First-principles data

CaMgS2 [Cmcm] / PET-OMAD-S+D3(BJ) (machine-learned potential) / cell volume per atom 20.9 A^3/atom
AlPSe3 [C2/m] / HSE06+D3(BJ) / cell volume per atom 24.0 A^3/atom